With r2SCAN, we obtain for Al3Sc (L12, Cu3Au structure type), Σ5 (310)[001] symmetric tilt GB, Mn on Sc site (Sc substitutional site, 1.9 Å off the boundary plane, 1 solute/1.06 nm²) (remark: not checked against measurements) a segregation energy relative to a substitutional site in bulk Al3Sc (negative = favorable segregation) of -0.40 eV.